First-principles data

Ga$_{2}$O$_{3}$ with an amorphous structure, O atom (bonded to 3 Ga at 1.81 to 2.05 Å) (the higher in coupling of 2 such), defect-free quenched configuration #8 by LAK on r²SCAN geometries (remark: such values missed their lab check; a learned potential made the glass) -> quadrupole coupling C_Q of ¹⁷O 4.98 MHz
zircon (ZrSiO$_{4}$), V$_{Zr}$, total magnetization (μB): 2 for q = +2, 1 for q = +1 by HISS -> mass-weighted displacement ΔQ between the charge states (+2/+1) 2.50 amu^½ Å, largest displacement of an atom between the charge states (+2/+1) 0.19 Å
Ru$_{2}$Al$_{3}$ (I4/mmm), P$_{i}$ diffusion, fastest direction, in the (001) plane, at 1 bar P2, assuming a dilute solution and no compound formation by PBEsol + harmonic transition-state theory on rescaled r²SCAN geometries and vibrations (remark: not checked against measurements) -> log10 of the permeability in atoms/(m s) (100 °C) -15.8, log10 of the permeability in atoms/(m s) (400 °C) -1.2, log10 of the permeability in atoms/(m s) (800 °C) 5.7
reaction Hf(N(CH3)2)3Cp(g) + SiH3CH3(g) → HfSi(s) + 9/2 C2H4(g) + 3 HCN(g) + 4 H2(g) by optB88-vdW//rev-vdW-DF2 (remark: this method missed its lab check, putting depositions too far uphill) -> electronic reaction energy 9.06 eV, reaction free energy with each gas at 1 bar (200 °C) 1.52 eV, reaction free energy with each gas at 1 bar (300 °C) 0.17 eV, reaction free energy with each gas at 1 bar (400 °C) -1.18 eV
wurtzite zinc oxide, Ag$_{Zn}$-Ga$_{Zn}$, charge +1, spin 1/2, about C1 symmetry, nucleus: Zn with 4 O at 1.96 to 1.99 Å, 3.07 Å from the atom with the most spin by PBEsol on HSE06 geometries (remark: the isotropic part lacks core polarization) -> isotropic ⁶⁷Zn hyperfine coupling a -4.83 MHz, axial ⁶⁷Zn hyperfine coupling b (A∥ = a + 2b) 1.21 MHz
8-formula-unit BaTiO$_{3}$ perovskite supercell with 2 Nd substituted for Ba and 2 Al for Ti, one quasi-random realization, no residual stress by PBEsol (remark: not checked against measurements) -> energy relative to 0.75 perovskite BaTiO3 + 0.25 perovskite NdAlO3 162.9 meV per formula unit
p(2×1)-O/W(110) (0.5 ML, threefold hollow), O atom (in O2Ru; bonded to Ru, and to 2 W of the surface) of reacted RuO4 (split into O2Ru (on W) and 2 × O (on W)), at a coverage of 0.88/nm² by r²SCAN on r²SCAN+rVV10 geometries (remark: other products may be lower) -> Bader charge of O (ground state) -1.00 e, Bader charge of O (with the core hole, counting its charge) -0.70 e, adsorbate's gain of Bader electrons with the core hole (which overstates the charge transfer) 0.77
hexagonal boron nitride, Be$_{B}$-V$_{N}$, at the measured lattice, charge +2, atom: Be with 3 N at 1.56 to 1.89 Å, part of the defect by r²SCAN ΔSCF (remark: such values missed their lab check, which had only other elements; functionals differ on Be's initial-state shifts) -> initial-state part of the Be 1s shift (relative to Be on B's site at charge -1) 5.15 eV, final-state (screening) part of the Be 1s shift (relative to Be on B's site at charge -1) -0.04 eV
parallel bilayer of GaSe-type AlSe on HfSe2 in AbC CaaC stacking, stacking notation starts at the bottom, capitals mark anions, common in-plane lattice imposed on the layers by HSE06-D3(BJ) on r²SCAN+rVV10 geometries (remark: not checked against measurements) -> electrostatic potential step (vacuum above minus below) 75.0 mV
shorted capacitor of tetragonal (P4mm) BaTiO3 (001) between Ru(0001) electrodes, 11 cation planes thick, ending in BaO, hcp Ru strained to fit the film, single domain by RPBE on r²SCAN+rVV10 geometries (remark: the same calculation in r2SCAN+rVV10 missed its lab check; an interface reacted; includes any change in the interface's bonding) -> change in the electron barrier on polarization switching (pointing away from the electrode minus toward it) -0.10 eV
quartz (silica) (P3$_{2}$21), Tc$_{Si}$, charge -1, spin 2, about C2 symmetry, nucleus: Tc with 4 O at 1.93 to 1.97 Å, part of the defect and with the most spin by DD-PBE0 on HSE06 geometries (remark: transition-metal guests' couplings missed their lab check; the orbital term is left out, and may be large) -> isotropic ⁹⁹Tc hyperfine coupling a -180 MHz, axial ⁹⁹Tc hyperfine coupling b (A∥ = a + 2b) 11.2 MHz
p(2×2) asymmetric-dimer reconstruction of clean Ge(100), Al atom (bonded to 3 C, and to Ge of the surface) of intact adsorbed AlEt3, at a coverage of 0.78/nm² by r²SCAN ΔSCF on r²SCAN+rVV10 geometries (remark: its lab check passed, but had no case like this; its calibration, in a metal, may not carry over; at best metastable, as a reacted form is lower) -> core-level Al 2p3/2 binding energy (from the vacuum level of the adsorbate-free surface, calibrated to one measured line) 76.36 eV
5-layer stack of MoSe$_{2}$ in AbA BcB CaC AbA CaC stacking, sites labeled bottom to top, uppercase for anions and lowercase for cations by optB86b-vdW (remark: not checked against measurements) -> computed band gap 0.91 eV
Sb on Si's site near the interface of SiO2 on the polar faces of 4H-SiC, 1.3 Å into the 4H-SiC from interface 2, the C face, (000-1), of 4H-SiC against SiO2, at a site bonded to 4 C by r2SCAN (remark: one site in one model; includes a wider rearrangement of the stack; not converged with the cell's size; the same calculation in HSE06 missed its lab check) -> transition level above valence band of 4H-SiC (+1/-1) 1.77 eV
cubic ZnS (F-43m) with Al on 1.56% of the Zn sites (4.0×10²⁰ cm⁻³), periodic array of neutral dopants, at the undoped r2SCAN lattice, no spin-orbit coupling by LAK on r²SCAN geometries (remark: the same calculation in HSE06 missed its lab check) -> computed change in the band gap on doping (between the host-like band edges) -0.009 eV
hydroxylated monoclinic HfO2(-111), with 2.3 terminal OH and 2.3 bridging OH per nm², N atom (in C4H13N2OZr; bonded to 2 C and Zr, and to Hf of the surface; one of 2 alike) of the adsorbed product of the step O-Zr(NMe2)3* + H2O → O-Zr(NMe2)2(OH)* + HNMe2 (earlier: Zr(NMe2)4 binds at O-H and loses NMe2 as HNMe2), coverage 0.76 per nm² by r²SCAN+rVV10 (remark: the product may have lower forms) -> shortest bond length N-C 1.47 Å, longest bond length N-C 1.48 Å, bond length N-Zr 2.18 Å, bond length N-Hf (to the surface) 2.37 Å, height above the adsorbate-free surface's top heavy atom 0.6 Å
amorphous In-Ga oxide (In:Ga = 1:2), O atom (of a hydroxyl; neighbours Ga at 1.93 Å (which has 4 O), In at 2.28 Å (7 O); H at 1.003 Å; 1.0 Å from the defect) at interstitial H (charge -1; as a hydroxyl; nearest metals Ga at 2.4 Å, In at 2.6 Å, Ga at 2.7 Å, Ga at 2.8 Å and Ga at 3.1 Å) by HSE06 on r²SCAN geometries (remark: such values missed their lab check; a learned potential made the glass; metals trap two of the electrons, and in HSE06 such forms are almost never as stable as charge +1; includes a lasting rearrangement of the glass) -> quadrupole coupling C_Q of ¹⁷O -4.34 MHz, field-gradient asymmetry η 0.87
a-InGaZnO$_{4}$ (low density, 5.24 g/cc), O atom (bonded to 2 Ga and 1 Zn; 2.99 Å from the defect) at an O vacancy holding two H (charge 0; as two H on metals; the missing O was bonded to 1 In, 1 Ga and 1 Zn; nearest metals Ga at 1.7 Å, Zn at 2.0 Å, In at 2.6 Å, Zn at 3.0 Å and In at 3.6 Å) by HSE06 on r²SCAN geometries (remark: such values missed their lab check; a learned potential made the glass; includes a lasting rearrangement of the glass) -> quadrupole coupling C_Q of ¹⁷O 5.25 MHz
single layer of WSe$_{2}$, one impact of a neutral 50 eV Ar atom, normal incidence, on a line 1.12 Å from Se at the top and 1.16 Å from W 1.7 Å below the top, slab at 0 K, depth measured down from the highest host atom, negative above it by r²SCAN molecular dynamics (remark: one trajectory, not a mean) -> gain in potential energy (at 0.8 fs) -0.02 eV, gain in potential energy (at 5 fs) 0.07 eV, gain in potential energy (at 9.2 fs) 0.84 eV, gain in potential energy (at 13.5 fs) 4.55 eV, gain in potential energy (at 18.1 fs) 15.22 eV, gain in potential energy (at 20.2 fs) 19.94 eV
Rh (rhodium) (Fm-3m), freestanding (111) thin film (t = 3.08 nm), 14-atomic-layer slab, ordered O adsorption on the top side at a coverage of 8 × 10¹⁴ atoms/cm² by PBEsol on rescaled r²SCAN geometries (remark: this method missed its lab check on elements' work functions) -> work function (mean of the top and bottom faces) 5.67 eV
4H-SiC(0001) surface with each topmost Si atom terminated by one H atom, etch step (*C)3Si• + CHF3(g) → (*C)3SiF + CHF2(g) (the dangling bond taking F from CHF3), cell area 0.98 nm² by HSE06-D3(BJ)//r²SCAN+rVV10 (remark: on the hexagonally stacked one of this polytype's two terraces) -> lowest unoccupied level of the slab (after the step, with any gaseous product gone, relative to vacuum) -3.29 eV
hydroxylated anatase TiO$_{2}$(001) at a terminal OH coverage of 4.7 nm⁻², Br atom (in Br2Ti; bonded to Ti; accepting an H bond from O; one of 2 alike) of the adsorbed product of the step O-H* + O-TiBr3* → (O)2TiBr2* + HBr (earlier: TiBr4 binds at O-H and loses Br as HBr), at a coverage of 0.78/nm² by PBEsol ΔSCF on r²SCAN+rVV10 geometries (remark: not checked against measurements; the real surface's full reconstruction is left out; the product may have lower forms) -> core-level Br 3d5/2 binding-energy shift (relative to Br bonded to Ti in gaseous TiBr4) -1.35 eV
NH$_{3}$-assisted hydrolysis of the Ge–Ge bond in the germanium cluster model GeH$_{2}$(OH)-GeH$_{3}$ in aqueous solution, 3 additional explicit H₂O, etchant at 1 mol L⁻¹, associative reaction path by ωB97M-V/SMD//B3LYP-D4 (remark: this method missed its lab check; ωB97M-V's barriers for Ge and SiGe are far above those from measured etch rates) -> Gibbs energy barrier at 25 °C (largest rise from the reactants or any minimum reached first) 116.9 kJ/mol, log10 of the Eyring rate per bond in s⁻¹ (25 °C, 1 mol/L of etchant) -7.7, log10 of the second-order Eyring rate constant per bond in L mol⁻¹ s⁻¹ (25 °C, dilute limit) -7.7
individual copper adatom on a two-monolayer pseudomorphic molybdenum film on Ru(0001) by RPBE (remark: the same calculation in r2SCAN+rVV10 missed its lab check on metal adatoms; a lower site may have been missed; the adatom is partly embedded, or the surface buckles under it; probably depends on the cell's size; the added element's arrangement is assumed) -> adsorption energy from the free atom (negative if bound) -2.981 eV